When the process e⁻ + SnF3(OH) → SnF3⁻ + OH (DEA, gas phase) is calculated with CCSD(T)//ωB97X-D3(BJ) (remark: not checked against measurements), the thermochemical threshold energy at 0 K is -0.41 eV.
We ran B2GP-PLYP-D3(BJ)//ωB97X-D3(BJ) on the gas-phase dissociative ionization e⁻ + RhMeF2 → RhF2⁺ + CH3 + 2 e⁻ (remark: not checked against measurements) and found that its thermochemical threshold energy at 0 K is 12.57 eV.
We ran PBE0-D3(BJ)//ωB97X-D3(BJ) on the gas-phase dissociative electron attachment e⁻ + FeCpH(CO)2 → FeH(CO)2⁻ + Cp (remark: not checked against measurements; the double hybrid and the other functionals disagree) and found that its thermochemical threshold energy at 0 K is 2.21 eV.
When the gas-phase dissociative ionization e⁻ + ZrCl3(OPh) → ZrCl2(OPh) + Cl⁺ + 2 e⁻ is calculated with r²SCAN-D4//ωB97X-D3(BJ) (remark: not checked against measurements), the thermochemical threshold energy at 0 K is 18.04 eV.
When the gas-phase dissociative electron attachment e⁻ + MoCp2H2 → MoCpH2⁻ + Cp is calculated with B2GP-PLYP-D3(BJ)//ωB97X-D3(BJ) (remark: not checked against measurements; the double hybrid and the other functionals disagree), the thermochemical threshold energy at 0 K is 4.43 eV.
We ran PBE0-D3(BJ)//ωB97X-D3(BJ) on the gas-phase ion-pair formation e⁻ + WCp(CO)2(NO) → WCp(CO)2⁺ + NO⁻ + e⁻ (remark: not checked against measurements; a ground state's spin is unsure) and found that its thermochemical threshold energy at 0 K is 10.86 eV.
We ran r²SCAN-D4//ωB97X-D3(BJ) on the gas-phase dissociative ionization e⁻ + HOCO → CO2 + H⁺ + 2 e⁻ (parent molecule: hydroxyformyl radical) (remark: not checked against measurements) and found that its thermochemical threshold energy at 0 K is 13.61 eV.
When the reaction IrHF3(g) + e⁻ → IrF3⁻(g) + H(g) is calculated with CCSD(T)//ωB97X-D3(BJ) (remark: not checked against measurements; a ground state's spin is unsure), the thermochemical threshold energy at 0 K is -0.52 eV.